Simulation summary

DFT-HSE06 run on diamond cubic silicon in Fd-3m, Ge substitutional neighboring the N interstitial, charge 0, spin 1/2, about Cs symmetry, nucleus: Si with 1 N at 1.77 Å and 4 Si at 2.33 to 2.66 Å, 2.66 Å from the atom with the most spin (remark: rough, as it's sensitive to the k-mesh; the isotropic part lacks core polarization) finished: isotropic HFCC of ²⁹Si = -18.2 MHz, ²⁹Si dipolar hyperfine coupling T (A∥ = a_iso + 2T) = -1.72 MHz